Computed values

DFT (r2SCAN) gives Co3Si5Sb (space group P-3m1) a heat of formation of -0.29 eV per atom.